[Boltzmann equation in r²SCAN+U] MoO2F [P63/m], temperature: 300: mean relative phonon linewidth at 300 K (r2SCAN+U) = 2.8 %, proportion of κ_lat due to intermode phonon tunnelling at 300 K (Boltzmann transport, r²SCAN+U) = 6.96 %
[Boltzmann equation in r²SCAN+U] MnV2O6 [C2/m], temperature: 300: mean relative phonon linewidth at 300 K (r2SCAN+U) = 4.3 %, proportion of κ_lat due to intermode phonon tunnelling at 300 K (Boltzmann transport, r²SCAN+U) = 14.79 %
[Boltzmann equation in r²SCAN+U] Hg2Ni3TeO8 [P4332], temperature: 300: mean relative phonon linewidth at 300 K (r2SCAN+U) = 3.7 %, fraction of the lattice thermal conductivity from wave-like tunneling at 300 K in r2SCAN with a Hubbard U correction = 47 %
[Boltzmann equation in r²SCAN+U] bismuth nickel oxide [P-1], temperature: 300: mean relative phonon linewidth at 300 K (r2SCAN+U) = 2.7 %, proportion of κ_lat due to intermode phonon tunnelling at 300 K (Boltzmann transport, r²SCAN+U) = 12.14 %
[Boltzmann equation in r²SCAN+U] sodium lead nickel oxide Na2PbNiO4 [C2/c], temperature: 300: mean relative phonon linewidth at 300 K (r2SCAN+U) = 2.3 %, proportion of κ_lat due to intermode phonon tunnelling at 300 K (Boltzmann transport, r²SCAN+U) = 14.31 %
[Boltzmann equation in r²SCAN+U] rubidium sodium molybdenum oxide RbNaMo2O4 [R-3m], temperature: 300: mean relative phonon linewidth at 300 K (r2SCAN+U) = 1.1 %, proportion of κ_lat due to intermode phonon tunnelling at 300 K (Boltzmann transport, r²SCAN+U) = 1.59 %
[Boltzmann equation in r²SCAN+U] Cu3AsO3 [R3c], temperature: 300: mean relative phonon linewidth at 300 K (r2SCAN+U) = 10.8 %
[Boltzmann equation in r²SCAN+U] chromium oxide Cr5O12 [P21/c], temperature: 300: mean relative phonon linewidth at 300 K (r2SCAN+U) = 4.0 %
[Boltzmann equation in r²SCAN+U] potassium nickel oxide KNiO2 [C2/m], temperature: 300: mean relative phonon linewidth at 300 K (r2SCAN+U) = 2.7 %, proportion of κ_lat due to intermode phonon tunnelling at 300 K (Boltzmann transport, r²SCAN+U) = 4.83 %
[Boltzmann equation in r²SCAN+U] TlCoAsO4 [P21], temperature: 300: mean relative phonon linewidth at 300 K (r2SCAN+U) = 6.1 %, fraction of the lattice thermal conductivity from wave-like tunneling at 300 K in r2SCAN with a Hubbard U correction = 49 %
[Boltzmann equation in r²SCAN+U] copper tungsten oxide Cu3WO6 [Pa-3], temperature: 300: mean relative phonon linewidth at 300 K (r2SCAN+U) = 5.8 %, proportion of κ_lat due to intermode phonon tunnelling at 300 K (Boltzmann transport, r²SCAN+U) = 32.39 %
[Boltzmann equation in r²SCAN+U] sodium nickel oxide NaNi2O4 [P21/m], temperature: 300: mean relative phonon linewidth at 300 K (r2SCAN+U) = 1.2 %, proportion of κ_lat due to intermode phonon tunnelling at 300 K (Boltzmann transport, r²SCAN+U) = 3.17 %
[Boltzmann equation in r²SCAN+U] lanthanum gadolinium titanium oxide LaGdTi2O7 [P21], temperature: 300: mean relative phonon linewidth at 300 K (r2SCAN+U) = 2.7 %, proportion of κ_lat due to intermode phonon tunnelling at 300 K (Boltzmann transport, r²SCAN+U) = 24.77 %
[Boltzmann equation in r²SCAN+U] nickel oxide Ni9O14 [P-1]: mean relative phonon linewidth at 300 K (r2SCAN+U) = 0.8 %
[Boltzmann equation in r²SCAN+U] mercury nickel oxide HgNiO2 [R-3m], temperature: 300: mean relative phonon linewidth at 300 K (r2SCAN+U) = 1.4 %, proportion of κ_lat due to intermode phonon tunnelling at 300 K (Boltzmann transport, r²SCAN+U) = 1.00 %
[Boltzmann equation in r²SCAN+U] vanadium(IV) oxide(M1) [P21/c], temperature: 300: mean relative phonon linewidth at 300 K (r2SCAN+U) = 4.1 %, proportion of κ_lat due to intermode phonon tunnelling at 300 K (Boltzmann transport, r²SCAN+U) = 17.82 %